First-principles data

- gaseous CuF(vtms), name: fluoro(vinyltrimethylsilane)copper: ωB97M-V//ωB97X-D3(BJ) (remark: not checked against measurements; the double hybrid and the other functionals disagree) vertical ionisation energy (VIE) 9.21 eV, adiabatic ionization energy (AIE) including structural rearrangement of the cation 8.69 eV
- gaseous GeO(OH)2, name: dihydroxooxogermanium: PBE0-D3(BJ)//ωB97X-D3(BJ) (remark: not checked against measurements) vertical ionisation energy (VIE) 10.51 eV, first adiabatic ionization energy 10.08 eV, vertical electron affinity (VEA) 0.39 eV, EA_ad 1.48 eV, E(neutral) − E(anion) at the anion's equilibrium geometry 2.78 eV
- gaseous AlMe2Et, name: ethyldimethylaluminium: CCSD(T)//ωB97X-D3(BJ) vertical ionisation energy (VIE) 9.38 eV, first adiabatic ionization energy 8.44 eV
- gaseous SiF4(thf), name: tetrafluoro(tetrahydrofuran)silicon: B2GP-PLYP-D3(BJ)//ωB97X-D3(BJ) (remark: not checked against measurements) vertical ionisation energy (VIE) 11.04 eV, IP_ad (cation is a complex of weakly interacting fragments) 9.39 eV
- gaseous ZnHBr, name: bromohydridozinc: PBE0-D3(BJ)//ωB97X-D3(BJ) (remark: not checked against measurements) vertical ionisation energy (VIE) 10.67 eV, first adiabatic ionization energy 10.49 eV, EA_ad 0.42 eV, E(neutral) − E(anion) at the anion's equilibrium geometry 1.46 eV
- gaseous ZrCl3(OiPr), name: trichloro(isopropoxo)zirconium: PBE0-D3(BJ)//ωB97X-D3(BJ) (remark: not checked against measurements) vertical ionisation energy (VIE) 10.55 eV, first adiabatic ionization energy 9.92 eV, vertical electron affinity (VEA) 0.26 eV, EA_ad 0.94 eV, E(neutral) − E(anion) at the anion's equilibrium geometry 1.84 eV
- gaseous VO(OMe)2, name: dimethoxooxovanadium: r²SCAN-D4//ωB97X-D3(BJ) (remark: not checked against measurements) vertical ionisation energy (VIE) 7.99 eV, first adiabatic ionization energy 7.77 eV, vertical electron affinity (VEA) 0.51 eV, EA_ad 0.90 eV, E(neutral) − E(anion) at the anion's equilibrium geometry 1.41 eV
- gaseous Si(NH2)(OMe), name: amido(methoxo)silicon: B2GP-PLYP-D3(BJ)//ωB97X-D3(BJ) (remark: not checked against measurements) vertical ionisation energy (VIE) 8.81 eV, first adiabatic ionization energy 8.23 eV
- gaseous CBr2, name: dibromomethylene: r²SCAN-D4//ωB97X-D3(BJ) (remark: this method's mean absolute error is over its lab check's limit) vertical ionisation energy (VIE) 9.31 eV
- gaseous c-C4H7F, name: fluorocyclobutane: r²SCAN-D4//ωB97X-D3(BJ) (remark: this method's mean absolute error is over its lab check's limit) vertical ionisation energy (VIE) 10.63 eV
- gaseous Nb(NtBu)(NEt2)3, name: (tert-butylimido)tris(diethylamido)niobium (TBTDEN): r²SCAN-D4//ωB97X-D3(BJ) (remark: not checked against measurements) vertical ionisation energy (VIE) 6.49 eV, first adiabatic ionization energy 6.39 eV, EA_ad -0.05 eV, E(neutral) − E(anion) at the anion's equilibrium geometry 0.60 eV
- gaseous GaH2Cl, name: chlorodihydridogallium: B2GP-PLYP-D3(BJ)//ωB97X-D3(BJ) vertical ionisation energy (VIE) 11.04 eV
- gaseous VOBr3, name: tribromooxovanadium: CCSD(T)//ωB97X-D3(BJ) (remark: not checked against measurements; spin-contaminated) vertical ionisation energy (VIE) 10.70 eV
- gaseous OsH3, name: osmium trihydride: CCSD(T)//ωB97X-D3(BJ) (remark: not checked against measurements) vertical ionisation energy (VIE) 8.68 eV, first adiabatic ionization energy 8.41 eV, vertical electron affinity (VEA) 0.95 eV
- gaseous AlH2(SH), name: dihydrido(sulfanyl)aluminium: B2GP-PLYP-D3(BJ)//ωB97X-D3(BJ) (remark: not checked against measurements) vertical ionisation energy (VIE) 10.20 eV, first adiabatic ionization energy 9.65 eV, EA_ad 0.37 eV, E(neutral) − E(anion) at the anion's equilibrium geometry 1.21 eV
- gaseous Sc(SH)3, name: tris(sulfanyl)scandium: B2GP-PLYP-D3(BJ)//ωB97X-D3(BJ) (remark: not checked against measurements) vertical ionisation energy (VIE) 9.96 eV, first adiabatic ionization energy 9.01 eV, vertical electron affinity (VEA) 1.11 eV, EA_ad 1.43 eV, E(neutral) − E(anion) at the anion's equilibrium geometry 1.67 eV
- gaseous Mo(NtBu)(NMe2), name: (tert-butylimido)(dimethylamido)molybdenum: B2GP-PLYP-D3(BJ)//ωB97X-D3(BJ) (remark: not checked against measurements; spin-contaminated) vertical ionisation energy (VIE) 7.00 eV, vertical electron affinity (VEA) 0.62 eV, EA_ad 0.75 eV, E(neutral) − E(anion) at the anion's equilibrium geometry 0.76 eV
- gaseous VF4, name: vanadium tetrafluoride: B2GP-PLYP-D3(BJ)//ωB97X-D3(BJ) (remark: not checked against measurements; a structure keeps a stray imaginary mode) vertical ionisation energy (VIE) 10.41 eV, first adiabatic ionization energy 10.19 eV, vertical electron affinity (VEA) 2.23 eV, EA_ad 3.12 eV
- gaseous SiOCl, name: chlorooxosilicon: B2GP-PLYP-D3(BJ)//ωB97X-D3(BJ) (remark: not checked against measurements) vertical ionisation energy (VIE) 10.14 eV, vertical electron affinity (VEA) 2.53 eV, EA_ad 3.08 eV, E(neutral) − E(anion) at the anion's equilibrium geometry 3.68 eV
- gaseous MoO2Cl(NEtMe), name: chloro(ethylmethylamido)dioxomolybdenum: PBE0-D3(BJ)//ωB97X-D3(BJ) (remark: not checked against measurements) vertical ionisation energy (VIE) 9.34 eV, vertical electron affinity (VEA) 0.66 eV, EA_ad 1.61 eV, E(neutral) − E(anion) at the anion's equilibrium geometry 2.54 eV
- gaseous Co(O2CH)2, name: bis(formato)cobalt: PBE0-D3(BJ)//ωB97X-D3(BJ) (remark: not checked against measurements) vertical ionisation energy (VIE) 10.06 eV, first adiabatic ionization energy 9.36 eV, vertical electron affinity (VEA) 0.56 eV, adiabatic electron affinity including structural rearrangement of the anion 1.40 eV, vertical detachment energy of the rearranged anion 2.56 eV
- gaseous Cr(OH)2, name: dihydroxochromium: r²SCAN-D4//ωB97X-D3(BJ) (remark: not checked against measurements) vertical ionisation energy (VIE) 8.31 eV, first adiabatic ionization energy 7.82 eV, vertical electron affinity (VEA) 0.29 eV, EA_ad 0.84 eV, E(neutral) − E(anion) at the anion's equilibrium geometry 1.26 eV
- gaseous Co(acac), name: (acetylacetonato)cobalt: CCSD(T)//ωB97X-D3(BJ) (remark: not checked against measurements) vertical ionisation energy (VIE) 6.72 eV, first adiabatic ionization energy 6.52 eV, vertical electron affinity (VEA) 0.38 eV, EA_ad 0.46 eV
- gaseous SiCl2(C2H4), name: dichloro(ethylene)silicon: CCSD(T)//ωB97X-D3(BJ) (remark: not checked against measurements) vertical ionisation energy (VIE) 9.57 eV, first adiabatic ionization energy 8.62 eV, adiabatic electron affinity including structural rearrangement of the anion 0.62 eV, vertical detachment energy of the rearranged anion 2.72 eV
- gaseous MoO2S, name: dioxosulfidomolybdenum: B2GP-PLYP-D3(BJ)//ωB97X-D3(BJ) (remark: not checked against measurements; spin-contaminated) vertical ionisation energy (VIE) 10.17 eV
- gaseous FeCp(CO), name: carbonyl(cyclopentadienyl)iron: r²SCAN-D4//ωB97X-D3(BJ) (remark: not checked against measurements) vertical ionisation energy (VIE) 7.54 eV, vertical electron affinity (VEA) 0.57 eV, EA_ad 0.86 eV, E(neutral) − E(anion) at the anion's equilibrium geometry 0.99 eV
- gaseous CoF(OH), name: fluoro(hydroxo)cobalt: B2GP-PLYP-D3(BJ)//ωB97X-D3(BJ) (remark: not checked against measurements; an electronic state is unsure; not a one-electron transition, so may not be a spectrum's first strong band) vertical ionisation energy (VIE) 10.80 eV
- gaseous HfCl2I, name: dichloroiodohafnium: CCSD(T)//ωB97X-D3(BJ) (remark: not checked against measurements) vertical ionisation energy (VIE) 7.75 eV, first adiabatic ionization energy 7.61 eV, EA_ad 1.48 eV
- gaseous Ta(NMe2), name: (dimethylamido)tantalum: ωB97M-V//ωB97X-D3(BJ) (remark: not checked against measurements; not a one-electron transition, so may not be a spectrum's first strong band) vertical ionisation energy (VIE) 6.73 eV
- gaseous MoCp(NH2)2, name: diamido(cyclopentadienyl)molybdenum: ωB97M-V//ωB97X-D3(BJ) (remark: not checked against measurements; a ground state's spin is unsure) vertical ionisation energy (VIE) 6.34 eV, first adiabatic ionization energy 5.99 eV, vertical electron affinity (VEA) 0.30 eV, EA_ad 0.47 eV, E(neutral) − E(anion) at the anion's equilibrium geometry 0.49 eV
- gaseous Fe(NO), name: nitrosyliron: r²SCAN-D4//ωB97X-D3(BJ) (remark: not checked against measurements; a ground state's spin is unsure) vertical ionisation energy (VIE) 7.34 eV, first adiabatic ionization energy 7.17 eV, vertical electron affinity (VEA) 1.26 eV, EA_ad 1.29 eV
- gaseous RhOI, name: iodooxorhodium: ωB97M-V//ωB97X-D3(BJ) (remark: not checked against measurements; spin-contaminated) vertical ionisation energy (VIE) 9.18 eV